DFT results

Mo₂N in I4₁/amd, no. 141, Pdᵢ | DFT (r2SCAN) | Bader charge of Pd: -0.75 e | magnetic moment of Pd: 0 μB | relaxation volume: 19.7 Å³ | shortest Pd-Mo distance: 2.35 Å | shortest Pd-N distance: 2.80 Å
pristine Pd(111), surface Pd atom (bonded to 9 Pd, and to Br of the adsorbate; level with the adsorbate-free surface's top heavy atom; one of 3 alike) beside reacted HBr (split into Br (on Pd) and H (on Pd)), coverage 0.95 per nm² | r2SCAN on r2SCAN+rVV10 geometries (remark: other products may be lower) | Bader charge of Pd (ground state): 0.04 e | Bader charge of Pd (with the core hole, counting its charge): 0.22 e